Calculated properties

Compound; Space group; System; Functional; Remark; Activation energy for net-transport (non-tracer) diffusion of Nb in the basal plane at 300 °C [eV]; lg(D⊥c/(cm²/s)) of Nb, net-transport non-tracer diffusivity, T = 100 °C; lg(D⊥c/(cm²/s)) of Nb, net-transport non-tracer diffusivity, T = 300 °C; lg(D⊥c/(cm²/s)) of Nb, net-transport non-tracer diffusivity, T = 400 °C
NbSi₂; P6₂22; Nb-rich by 0.2 at.%; PBEsol + transition-state theory with r2SCAN vibrations; "the same calculation in r2SCAN missed its lab check on diffusion in compounds; a lower path may exist"; 2.11; -34.5; -24.4; -21.6